Task: estimate the rev-vdW-DF2 result for an isolated sheet of TaSn₃Se₈ (C2/m) (1L nanosheet).
Answer: formation energy -0.37 eV per atom

Task: estimate the GGA-PBE result for SnHfSi₂O₈ (P-1).
Answer: formation energy -2.44 eV per atom

Q: What does GGA-PBE give for ZrHf₃O₈ (C222)?
A: The formation energy is -3.54 eV per atom.

Task: estimate the PET-OMAD-S (machine-learned potential) result for Ga₂Al₂Se₅S (Cm).
Answer: formation energy -0.65 eV per atom